Simulation summary

Within r2SCAN with spin–orbit coupling, holes in TiSnF6 in No. 15 is found to have a maximum power factor divided by relaxation time at 600 K of 24 ×10¹⁰ W/(m K² s) and a maximum power factor divided by relaxation time at 900 K of 26 ×10¹⁰ W/(m K² s).
Electrons in KAuCl4 in P21/c was studied in r2SCAN with spin–orbit coupling, where its maximum power factor divided by relaxation time at 900 K equals 18 ×10¹⁰ W/(m K² s).
Within HSE06 with spin–orbit coupling, holes in yttrium oxyorthogermanate (Y2GeO5) in No. 15 is found to have a maximum power factor divided by relaxation time at 600 K of 12 ×10¹⁰ W/(m K² s) and a maximum power factor divided by relaxation time at 900 K of 12 ×10¹⁰ W/(m K² s).
Within HSE06 with spin–orbit coupling, electrons in orthorhombic LuAP is found to have a maximum S²σ/τ at 600 K for abs(S) ≥ 100 μV/K of 8.1 ×10¹⁰ W/(m K² s).
Within HSE06 with spin–orbit coupling, electrons in WMo3Se4S4 in No. 156 is found to have a maximum power factor divided by relaxation time at 300 K of 4.2 ×10¹⁰ W/(m K² s), a maximum power factor divided by relaxation time at 600 K of 10 ×10¹⁰ W/(m K² s) and a maximum power factor divided by relaxation time at 900 K of 18 ×10¹⁰ W/(m K² s).
Holes in CuCd2GaSe4 in No. 121 was studied in HSE06 with spin–orbit coupling, where its maximum power factor divided by relaxation time at 300 K equals 7.7 ×10¹⁰ W/(m K² s), its maximum power factor divided by relaxation time at 600 K equals 27 ×10¹⁰ W/(m K² s) and its maximum power factor divided by relaxation time at 900 K equals 48 ×10¹⁰ W/(m K² s).
Electrons in Ba3Co(CN)3 in No. 176 was studied in HSE06 with spin–orbit coupling, where its maximum S²σ/τ at 300 K for abs(S) ≥ 100 μV/K equals 4.6 ×10¹⁰ W/(m K² s).
Within HSE06 with spin–orbit coupling, holes in MgCd4S5 in R3m is found to have a maximum power factor divided by relaxation time at 600 K of 23 ×10¹⁰ W/(m K² s) and a maximum power factor divided by relaxation time at 900 K of 44 ×10¹⁰ W/(m K² s).
Within HSE06 with spin–orbit coupling, electrons in MoNiP2 in No. 194 is found to have a maximum power factor divided by relaxation time at 300 K of 0.13 ×10¹⁰ W/(m K² s), a maximum power factor divided by relaxation time at 600 K of 0.83 ×10¹⁰ W/(m K² s) and a maximum power factor divided by relaxation time at 900 K of 2.1 ×10¹⁰ W/(m K² s).
Within r2SCAN with spin–orbit coupling, holes in BaSi2O5 in C2/c (remark: The holes are so heavy that they may hop rather than move in bands, which the calculation assumes) is found to have a maximum power factor divided by relaxation time at 300 K of 2.8 ×10¹⁰ W/(m K² s) and a maximum power factor divided by relaxation time at 600 K of 4.6 ×10¹⁰ W/(m K² s).
Within HSE06 with spin–orbit coupling, holes in ordered GeTe0.8Se0.2 in No. 12 is found to have a maximum power factor divided by relaxation time at 900 K of 170 ×10¹⁰ W/(m K² s).
Within HSE06 with spin–orbit coupling, holes in Cu2ZrSeS2 in C2/m is found to have a maximum S²σ/τ at 600 K for abs(S) ≥ 100 μV/K of 25 ×10¹⁰ W/(m K² s).
Within HSE06 with spin–orbit coupling, holes in Zn4InGaO7 in No. 194 is found to have a maximum power factor divided by relaxation time at 300 K of 13 ×10¹⁰ W/(m K² s), a maximum power factor divided by relaxation time at 600 K of 25 ×10¹⁰ W/(m K² s) and a maximum power factor divided by relaxation time at 900 K of 35 ×10¹⁰ W/(m K² s).
Electrons in tetragonal palladium oxide in No. 131 was studied in HSE06 with spin–orbit coupling, where its maximum power factor divided by relaxation time at 300 K equals 5.7 ×10¹⁰ W/(m K² s), its maximum power factor divided by relaxation time at 600 K equals 15 ×10¹⁰ W/(m K² s) and its maximum power factor divided by relaxation time at 900 K equals 29 ×10¹⁰ W/(m K² s).
Electrons in BiMgVO5 in No. 14 was studied in HSE06 with spin–orbit coupling, where its maximum power factor divided by relaxation time at 600 K equals 12 ×10¹⁰ W/(m K² s) and its maximum power factor divided by relaxation time at 900 K equals 12 ×10¹⁰ W/(m K² s).
Within HSE06 with spin–orbit coupling, electrons in K3BP2 in C2/c is found to have a maximum power factor divided by relaxation time at 900 K of 49 ×10¹⁰ W/(m K² s).
Electrons in α-GeTe in R3m was studied in HSE06 with spin–orbit coupling, where its maximum S²σ/τ at 300 K for abs(S) ≥ 100 μV/K equals 10 ×10¹⁰ W/(m K² s).
Within HSE06 with spin–orbit coupling, holes in copper indium sulfide (CuInS2) in No. 160 is found to have a maximum S²σ/τ at 300 K for abs(S) ≥ 100 μV/K of 10 ×10¹⁰ W/(m K² s).
Within r2SCAN with spin–orbit coupling, electrons in Ge3As2Te6 in No. 166 (remark: The undoped crystal's own electrons and holes change the coefficient by 10 μV/K or more up to 10¹⁸ per cm³ at 300 K, up to 10²⁰ at 600 K and up to 10²⁰ at 900 K, and the second set's often at heavier doping and lower temperature too. Those values, of which some even have their sign reversed, hang on the gap, and on giving electrons and holes the same relaxation time. r2SCAN usually makes a gap too narrow) is found to have a maximum power factor divided by relaxation time at 300 K of 37 ×10¹⁰ W/(m K² s), a maximum power factor divided by relaxation time at 600 K of 100 ×10¹⁰ W/(m K² s) and a maximum power factor divided by relaxation time at 900 K of 160 ×10¹⁰ W/(m K² s).
Electrons in BaBiAlS4 in No. 11 was studied in r2SCAN with spin–orbit coupling, where its maximum power factor divided by relaxation time at 900 K equals 18 ×10¹⁰ W/(m K² s).
Holes in Hf2N2Se in No. 194 was studied in HSE06 with spin–orbit coupling, where its maximum power factor divided by relaxation time at 300 K equals 5.7 ×10¹⁰ W/(m K² s), its maximum power factor divided by relaxation time at 600 K equals 15 ×10¹⁰ W/(m K² s) and its maximum power factor divided by relaxation time at 900 K equals 28 ×10¹⁰ W/(m K² s).
Electrons in LaPdP in P63/mmc was studied in r2SCAN with spin–orbit coupling (remark: The undoped crystal's own electrons and holes change the coefficient by 10 μV/K or more up to 10²¹ per cm³ at 300 K, up to 10²¹ at 600 K and up to 10²¹ at 900 K, and the second set's often at heavier doping and lower temperature too. Those values hang on the overlap, and on giving electrons and holes the same relaxation time. r2SCAN can close a real gap. HSE06 gives these bands no gap), where its maximum power factor divided by relaxation time at 300 K equals 0.59 ×10¹⁰ W/(m K² s).
Within r2SCAN with spin–orbit coupling, holes in Ba2SnS3F2 in No. 62 is found to have a maximum power factor divided by relaxation time at 300 K of 9.1 ×10¹⁰ W/(m K² s), a maximum power factor divided by relaxation time at 600 K of 18 ×10¹⁰ W/(m K² s) and a maximum power factor divided by relaxation time at 900 K of 23 ×10¹⁰ W/(m K² s).
Within HSE06 with spin–orbit coupling, holes in Cu2SiO3 in Imm2 is found to have a maximum power factor divided by relaxation time at 300 K of 15 ×10¹⁰ W/(m K² s), a maximum power factor divided by relaxation time at 600 K of 27 ×10¹⁰ W/(m K² s) and a maximum power factor divided by relaxation time at 900 K of 29 ×10¹⁰ W/(m K² s).
Electrons in hexagonal GST-147 was studied in HSE06 with spin–orbit coupling, where its maximum S²σ/τ at 300 K for abs(S) ≥ 100 μV/K equals 2.1 ×10¹⁰ W/(m K² s).
Within HSE06 with spin–orbit coupling, holes in BaZrWO6 in No. 163 is found to have a maximum S²σ/τ at 300 K for abs(S) ≥ 100 μV/K of 4.9 ×10¹⁰ W/(m K² s).
Electrons in Ca4BiSbS in I4mm was studied in HSE06 with spin–orbit coupling, where its maximum power factor divided by relaxation time at 300 K equals 7.9 ×10¹⁰ W/(m K² s), its maximum power factor divided by relaxation time at 600 K equals 23 ×10¹⁰ W/(m K² s) and its maximum power factor divided by relaxation time at 900 K equals 40 ×10¹⁰ W/(m K² s).
Within r2SCAN with spin–orbit coupling, holes in Ba5Ta2O9(O2) in No. 15 is found to have a maximum power factor divided by relaxation time at 300 K of 5.3 ×10¹⁰ W/(m K² s), a maximum power factor divided by relaxation time at 600 K of 6.5 ×10¹⁰ W/(m K² s) and a maximum power factor divided by relaxation time at 900 K of 5.7 ×10¹⁰ W/(m K² s).
Holes in cesium permanganate (CsMnO4) in No. 62 was studied in HSE06 with spin–orbit coupling (remark: The holes are so heavy that they may hop rather than move in bands, which the calculation assumes), where its maximum power factor divided by relaxation time at 600 K equals 10 ×10¹⁰ W/(m K² s) and its maximum power factor divided by relaxation time at 900 K equals 9.8 ×10¹⁰ W/(m K² s).
Within HSE06 with spin–orbit coupling, holes in Zn4InAs3 in No. 166 is found to have a maximum power factor divided by relaxation time at 300 K of 0.15 ×10¹⁰ W/(m K² s), a maximum power factor divided by relaxation time at 600 K of 0.60 ×10¹⁰ W/(m K² s) and a maximum power factor divided by relaxation time at 900 K of 1.2 ×10¹⁰ W/(m K² s).
Holes in Sr3Ca3SnS8 in No. 166 was studied in HSE06 with spin–orbit coupling, where its maximum power factor divided by relaxation time at 300 K equals 13 ×10¹⁰ W/(m K² s), its maximum power factor divided by relaxation time at 600 K equals 32 ×10¹⁰ W/(m K² s) and its maximum power factor divided by relaxation time at 900 K equals 42 ×10¹⁰ W/(m K² s).
Within r2SCAN with spin–orbit coupling, holes in strontium orthostannate (Sr2SnO4) in No. 138 (remark: The holes are so heavy that they may hop rather than move in bands, which the calculation assumes) is found to have a maximum power factor divided by relaxation time at 900 K of 15 ×10¹⁰ W/(m K² s).